AgIn2 (C2/m, #12) was studied in DFT-LDA, where its formation enthalpy equals 0.03 eV atom⁻¹.

Within PET-OMat-S (machine-learned potential), Ti3VSi4 (Pmmm, #47) is found to have a formation enthalpy of -0.47 eV atom⁻¹.

Within r2SCAN meta-GGA, ZnSnPBi (I2_12_12_1, #24) is found to have a formation enthalpy of -0.04 eV atom⁻¹.

In experiments on GeSb2Te4 (layered tetradymite-like, R-3m), the formation enthalpy is -79.14 kJ/mol (298 K, silver-saturated, extrapolated from 455-505 K, EMF of galvanic cells). GeSb2Te4 (R3m) was studied in rVV10, where its formation enthalpy equals -0.11 eV atom⁻¹.

Within DFT (PBEsol), CaMgW2Se8 (I-4, #82) is found to have a formation enthalpy of -0.45 eV atom⁻¹.

TaWMoRu (F-43m, #216) was studied in DFT (PBEsol), where its formation enthalpy equals -0.09 eV atom⁻¹.

In experiments on Na2CrO4 (Cmcm), the formation enthalpy is -1342.2 kJ/mol (298 K). Within DFT-LDA, Na2CrO4 (Cmcm, #63) (remark: doubtful: it includes the strain energy of another functional's geometry) is found to have a formation enthalpy of -2.26 eV atom⁻¹.

Cr5PtNi4 (P4/mmm, #123) was studied in DFT (PBEsol), where its formation enthalpy equals 0.06 eV atom⁻¹.

In experiments on SrTiO3 (Pm-3m), the formation enthalpy is -398.9 kcal/mol. SrTiO3 (P4mm) was studied in r2SCAN+D3(BJ)-ATM, where its formation enthalpy equals -3.50 eV atom⁻¹.

HfZr3Se8 (P-4m2, #115) was studied in DFT (PBE), where its formation enthalpy equals -1.07 eV atom⁻¹.

NiZnSn2 (P-3m1, #164) was studied in TPSS (remark: doubtful: it includes the strain energy of another functional's geometry), where its formation enthalpy equals -0.15 eV atom⁻¹.

Sb2Hf2O7 (Fd-3m, #227) was studied in r2SCAN meta-GGA, where its formation enthalpy equals -2.55 eV atom⁻¹.

Within DFT (PBE), Ba2TlReO6 (Fm-3m, #225) is found to have a formation enthalpy of -1.94 eV atom⁻¹.

Mg3MnO4 (Pm-3m) was studied in DFT (PBEsol), where its formation enthalpy equals -2.42 eV atom⁻¹.

Ta2NbN3 (P-6, #174) was studied in DFT (PBEsol), where its formation enthalpy equals -1.37 eV atom⁻¹.

WTiV2S8 (C2/m, #12) was studied in DFT (PBE), where its formation enthalpy equals -0.75 eV atom⁻¹.

Ti3WSi4 (Pmmm, #47) was studied in DFT (PBEsol), where its formation enthalpy equals -0.46 eV atom⁻¹.

Fe5Co3Pt2 (P4/mmm, #123) was studied in DFT-LDA, where its formation enthalpy equals -0.01 eV atom⁻¹.

NaScO2 (I41/amd) was studied in DFT (PBEsol), where its formation enthalpy equals -2.86 eV atom⁻¹.

When PtS2 (P-3m1) is measured, the formation enthalpy is -109.16 kJ/mol, or -0.37714 eV/atom (298 K). Within revPBE, PtS2 (Pnnm, #58) is found to have a formation enthalpy of -0.10 eV atom⁻¹.

TaW (Cmmm, #65) was studied in MS2, where its formation enthalpy equals -0.06 eV atom⁻¹.

Within DFT (PBE), SnZrGe2 (P-4m2, #115) is found to have a formation enthalpy of 0.24 eV atom⁻¹.

Within revPBE+D3(BJ), B2Al3P2As3 (Imm2, #44) is found to have a formation enthalpy of -0.12 eV atom⁻¹.

Experiment gives GeSb4Te7 (P-3m1) a formation enthalpy of -135.32 kJ/mol, or -0.11687 eV/atom (layered tetradymite-like, 298 K, silver-saturated, extrapolated from 455-505 K, EMF of galvanic cells). Within DFT-LDA, hexagonal GeSb4Te7 (P-3m1) (remark: doubtful: it includes the strain energy of another functional's geometry) is found to have a formation enthalpy of -0.10 eV atom⁻¹.

Cd5S4Se (R3m, #160) was studied in r2SCAN meta-GGA (remark: doubtful: it includes the strain energy of another functional's geometry), where its formation enthalpy equals -0.78 eV atom⁻¹.

When Fe4N (Pm-3m) is measured, the formation enthalpy is -2.6 kcal/mol, or -0.0225 eV/atom (γ' face-centred cubic). Fe4N (Pm-3m) was studied in DFT-LDA, where its formation enthalpy equals -0.21 eV atom⁻¹.

Within DFT (PBEsol), HfSc3 (P-6m2) is found to have a formation enthalpy of 0.01 eV atom⁻¹.

Within rSCAN, GeSi2O6 (C2, #5) (remark: doubtful: it includes the strain energy of another functional's geometry) is found to have a formation enthalpy of -2.53 eV atom⁻¹.

In3AlSbAs3 (Pmm2) was studied in PET-MAD-S 1.6 (machine-learned potential), where its formation enthalpy equals -0.36 eV atom⁻¹.

Ti2N2O (I4/mmm, #139) was studied in SevenNet-l3i5 (machine-learned potential), where its formation enthalpy equals -1.96 eV atom⁻¹.

Within DFT (PBEsol), ScInC3N6 (R3c, #161) is found to have a formation enthalpy of -0.37 eV atom⁻¹.

Within PBE+D3(BJ), HAsTe3 (R-3) is found to have a formation enthalpy of 0.25 eV atom⁻¹.